DFT results

Formula & Space group & Method & Mean density of states in a window of roughly ±0.2 eV centred on E$_F$ [states/eV per atom] & Polycrystalline shear modulus in the Voigt-Reuss-Hill approximation [GPa] & Modulus of elasticity (Hill average) [GPa] & Elastic constant C$_{11}$ [GPa] & Elastic constant C$_{12}$ [GPa] & Elastic constant C$_{13}$ [GPa] \\
\hline
Al$_2$CoLaLi & P4/mmm & PBEsol & 0.538 & 47.77 & 117.7 & 216.9 & 7.24 & 20.78 \\